Q: What does transition-state theory on ωB97M-V//r2SCAN+rVV10 give for the etch step (*Si)2(*SiH)Si(OH) + HCl(g) → (*Si)2(*SiH)SiCl + H2O(g) (HCl replacing OH) on Si(100)-(2×1) bearing one H and one OH per dimer, with the OH groups lined up along one side of the row (1.18 nm² cell) (remark: r2SCAN+rVV10 missed its lab check on barriers)?
A: The log10 of the rate of crossing the barrier in s⁻¹ (from the gas at 1 Torr, per free site, 25 °C) is -1.9, the log10 of the rate of crossing the barrier in s⁻¹ (from the gas at 1 Torr, per free site, 250 °C) is -0.2, the log10 of the rate of crossing the barrier in s⁻¹ (from the gas at 1 Torr, per free site, 600 °C) is 0.8, the log10 of the rate constant of crossing the barrier in s⁻¹ (from the adsorbed state, 25 °C) is 1.6, the log10 of the rate constant of crossing the barrier in s⁻¹ (from the adsorbed state, 250 °C) is 6.2 and the log10 of the rate constant of crossing the barrier in s⁻¹ (from the adsorbed state, 600 °C) is 8.6.

Q: What does transition-state theory on rev-vdW-DF2//r2SCAN+rVV10 give for the etch step (*O)3SiF + HF(g) → (*O)2SiF2 + *OH (HF breaking the Si-O back bond) on amorphous SiO2 with 1.4 free OH per nm² (at the Si that starts bonded to F at 1.58, O at 1.63, O at 1.63 and O at 1.65 Å, whose 1.65 Å bond breaks, 1.45 nm² cell) (remark: r2SCAN+rVV10 missed its lab check on barriers; one patch of a glass that a learned potential made; one site of one small amorphous model; other bonds change too; the surface is metastable, as it has a lower form)?
A: The log10 of the rate of crossing the barrier in s⁻¹ (from the gas at 1 Torr, per free site, 25 °C) is -8.8, the log10 of the rate of crossing the barrier in s⁻¹ (from the gas at 1 Torr, per free site, 250 °C) is -4.0, the log10 of the rate of crossing the barrier in s⁻¹ (from the gas at 1 Torr, per free site, 600 °C) is -1.4, the log10 of the rate constant of crossing the barrier in s⁻¹ (from the adsorbed state, 25 °C) is -7.9, the log10 of the rate constant of crossing the barrier in s⁻¹ (from the adsorbed state, 250 °C) is 0.7 and the log10 of the rate constant of crossing the barrier in s⁻¹ (from the adsorbed state, 600 °C) is 5.3.

Task: estimate the transition-state theory on HSE06-D3(BJ)//r2SCAN+rVV10 result for the reaction Si3H8(g) → SiH(SiH3)2* + H* (dissociative adsorption; SiH(SiH3)2 goes to the Ge atom and H to the Si atom) at the two atoms of one dimer (bare Si and bare Ge) on otherwise H-covered Si(001)-2×1 (2.36 nm² cell) (remark: r2SCAN+rVV10 missed its lab check on barriers).
Answer: log10 of the rate of crossing the barrier in s⁻¹ (from the gas at 1 Torr, per free site, 400 °C) 3.9, log10 of the rate of crossing the barrier in s⁻¹ (from the gas at 1 Torr, per free site, 600 °C) 3.3, log10 of the rate of crossing the barrier in s⁻¹ (from the gas at 1 Torr, per free site, 800 °C) 2.9, log10 of the rate of crossing the barrier in s⁻¹ (from the gas at 1 Torr, per free site, 1000 °C) 2.6, log10 of the rate constant of crossing the barrier in s⁻¹ (from the adsorbed state, 400 °C) 10.0 and log10 of the rate constant of crossing the barrier in s⁻¹ (from the adsorbed state, 600 °C) 10.5

Q: What does transition-state theory on ωB97M-V//r2SCAN+rVV10 with a CCSD(T) cluster correction give for the reaction SiH4(g) + Cl* → H* + SiH3Cl(g) (exchange with a surface group; the two bonds swap partners) at a surface Ge atom on Cl/Ge(001)-(2×1) (2.56 nm² cell) (remark: not checked against measurements)?
A: The log10 of the rate of crossing the barrier in s⁻¹ (from the gas at 1 Torr, per free site, 300 °C) is -7.9, the log10 of the rate of crossing the barrier in s⁻¹ (from the gas at 1 Torr, per free site, 400 °C) is -6.3 and the log10 of the rate of crossing the barrier in s⁻¹ (from the gas at 1 Torr, per free site, 500 °C) is -5.0.